Calculations on Pt2GeSi in Pmc21 with DFT (PBEsol) yield a lattice constant a of 3.654 Å, a lattice constant b of 6.005 Å, a lattice constant c of 5.653 Å, a density of 13.14 g/cm³, a mean distance to the nearest neighbour of 2.434 Å and a shortest distance between two atoms of 2.395 Å.

With PBE+D3(BJ), we obtain for SnCuO2 in P4mm a lattice constant a of 3.827 Å, a lattice constant c of 4.270 Å, a density of 5.691 g/cm³, a mean distance to the nearest neighbour of 2.024 Å and a mean spacing of the layers of 4.270 Å.

With DFT (PBEsol), we obtain for Ru_Ir in TaIrSi in Pnma, orthorhombic (substituted fraction x = 1/8) a lattice constant a of 6.359 Å, a lattice constant b of 3.784 Å, a lattice constant c of 7.245 Å, a mean distance from the doped site to its 4 nearest neighbours of 2.387 Å and a change in volume per atom of -0.117 %.

Calculations on S substituting for C in TiMoC in P3m1 (1 in 9) with DFT (PBE) yield a lattice constant a of 3.058 Å, a lattice constant c of 4.825 Å, a mean distance from the doped site to its 6 nearest neighbours of 2.280 Å and a change in volume per atom of 2.947 %.

Calculations on HfTiSi4 in Amm2, orthorhombic (-2.4% biaxial strain in the (010) plane, indexed on the ordered cell) with DFT (PBE) yield a lattice constant a of 3.530 Å, a lattice constant b of 3.676 Å and a lattice constant c of 13.79 Å.

With DFT (PBE), we obtain for Li5VP2O9 in I4/mcm, tetragonal a lattice constant a of 9.307 Å and a lattice constant c of 7.887 Å.

Calculations on Fe3CoB2 in Fmm2, orthorhombic (+1.6% biaxial strain in the (010) plane, {110} in the parent tetragonal cell) with DFT-LDA yield a lattice constant a of 4.154 Å, a lattice constant b of 6.845 Å and a lattice constant c of 7.113 Å.

Calculations on Co3PdGeSi3 in R3, rhombohedral with DFT (PBEsol) yield a lattice constant a of 6.373 Å and a lattice constant c of 7.984 Å.

Calculations on As_S (next to 3 Cd and 1 Zn) in Cd2ZnS2Se in P3m1, trigonal (As doping level: 12.5%) with DFT (PBE) yield a lattice constant a of 4.135 Å, a lattice constant c of 10.27 Å, a mean distance from the doped site to its 4 nearest neighbours of 2.560 Å and a change in volume per atom of 1.057 %.

With DFT (PBEsol), we obtain for P_Te (site 1 of 2) in Cd3SSeTe in P3m1, trigonal (P doping level: 25%) a lattice constant a of 4.276 Å, a lattice constant c of 21.32 Å, a mean distance from the doped site to its 4 nearest neighbours of 2.554 Å and a change in volume per atom of -2.835 %.

With DFT (PBE), we obtain for Ga substituting for Zn in Li4H3ZnN3 in Imm2 (1 in 4) a lattice constant a of 3.684 Å, a lattice constant b of 10.59 Å, a lattice constant c of 4.795 Å, a mean distance from the doped site to its 4 nearest neighbours of 2.024 Å and a change in volume per atom of 2.898 %.

With rev-vdW-DF2, we obtain for WMoTe4 in Pmma, orthorhombic a lattice constant a of 14.08 Å, a lattice constant b of 3.536 Å and a lattice constant c of 6.125 Å.

With DFT (PBE), we obtain for HfNi3 in P63/mmc a lattice constant a of 5.276 Å, a lattice constant c of 4.291 Å, a density of 11.38 g/cm³, a mean distance to the nearest neighbour of 2.525 Å and a shortest distance between two atoms of 2.486 Å.

Calculations on Fe_Co (site 1 of 4) in TaNb3Co8 in R3m, rhombohedral (Fe doping level: 12.5%) with DFT (PBEsol) yield a lattice constant a of 4.709 Å, a lattice constant c of 22.99 Å, a mean distance from the doped site to its 6 nearest neighbours of 2.349 Å and a change in volume per atom of 0.349 %.

Calculations on Cl_S (site 4 of 5) in Nb4S5Se3 in P3m1, trigonal (Cl doping level: 20%) with r2SCAN+D3(BJ) yield a lattice constant a of 3.364 Å, a lattice constant c of 24.99 Å, a mean distance from the doped site to its 3 nearest neighbours of 2.542 Å and a change in volume per atom of -0.403 %.

Calculations on Ti5Ge3 in P6_3/mcm, hexagonal with DFT (PBEsol) yield a lattice constant a of 7.499 Å and a lattice constant c of 5.146 Å. When it is measured, a = 7.552, c = 5.234 Å (Mn5Si3 type (D8_8), X-ray diffraction).